Simulation summary

formula  space group  case  theory  remark  energy of substitution [eV]
SiGe  P21/m  S substituting for Ge (next to 3 Ge and 1 Si), under -1.2% of biaxial strain in the (001) plane ({110} on the underlying cubic axes), 1 in 16  r2SCAN  doubtful: it includes the strain energy of another functional's geometry  1.47